S_O substitutional defect near the interface of amorphous SiO2 on 1L MoS2, site in the amorphous SiO2 film, 2.5 Å off interface 2, CN = 2 (Si) | TASK (remark: one site in one model; shallow levels aren't counted) | energetically favoured defect charge q throughout the energy gap of single-layer MoS2: 0.00 e